Calculated properties

| compound | space group | case | functional | remark | result |
|---|---|---|---|---|---|
| A15 Nb3Si | Pm-3n | Mg substituting for Nb, 1 in 24 | r²SCAN+rVV10 | - | density of states within about 0.4 eV of the Fermi level 0.852 states/eV per atom |
| MgSc2Pt2 | P4/mbm | neutral Pt self-interstitial, 30-atom simulation cell, with respect to the elemental phases | DFT-r2SCAN | - | formation energy -0.06 eV |
| Ti3InS6 | R-3 | neutral Ti self-interstitial, 40 atoms per supercell | DFT (LDA) | - | density of states within about 0.4 eV of the Fermi level 0.482 states/eV per atom |
| Lu2ZnO4 | C2/m | Zr substituting for Lu (site 2 of 2), 1 in 8 | DFT-PBEsol | - | lattice constant a 13.02 Å; lattice constant b 3.462 Å; lattice constant c 9.485 Å; mean distance from the doped site to its 7 nearest neighbours 2.186 Å; change in volume per atom -1.609 % |
| Cd7Se5Te2 | R3m | Li incorporated on the Cd sublattice (site 7 of 7), substitution level 1/21 | DFT-r2SCAN | - | substitution energy -0.10 eV |
| TiCoAgAl | P4mm | (110) surface, 8.0 Å film | SOGGA | - | density of states within about 0.2 eV of the Fermi level 0.760 states/eV per atom |
| Sr2In2Al | C2/m | (001) surface, 10.5 Å film | DFT-HSE06 | - | calculated band gap 0.00 eV |
| RhPdCuAl | F-43m | neutral Pd-on-Cu antisite, 32-atom cell | DFT-PBEsol | - | density of states within about 0.4 eV of the Fermi level 0.475 states/eV per atom |
| BiTeS2O | P4/nmm | - | MACE-MPA-0 (machine-learned potential) | - | volume 21.9 Å³ per atom |
| Hf2Co4Ga3 | C2/m | (110) surface, 11.1 Å film | WC | - | calculated band gap 0.00 eV |
| kawazulite (Bi2Te2Se) | - | Si incorporated on the Bi sublattice, substitution level 1/14 | MACE-MPA-0+D3(BJ) (machine-learned potential) | - | substitution energy 1.02 eV |
| HfSn3O8 | P2 | neutral H interstitial, 24-atom simulation cell, with respect to the elemental phases | DFT (LDA) | doubtful: it includes the strain energy of another functional's geometry | formation energy 0.35 eV |
| Y5Rh2O12 | C2/m | - | DFT-PBEsol | - | mean distance from Rh to its 6 nearest neighbours 1.959 Å |
| Y3Cu | P4/mmm | (110) face, 7.3 Å thick | DFT-HSE06 | - | calculated band gap 0.00 eV |
| La2AsSe | I4_1/amd | (001) face, 9.1 Å thick | DFT-r2SCAN | - | mean distance to the nearest neighbour 3.013 Å; distance between the film's outermost nuclei 6.298 Å; shortest distance between two atoms 2.945 Å |
| Nb5GaSb2 | C2/c | neutral Sb vacancy defect, 32-atom simulation cell, with respect to the elemental phases | DFT-HSE06 | doubtful: it includes the strain energy of another functional's geometry | formation energy 4.04 eV |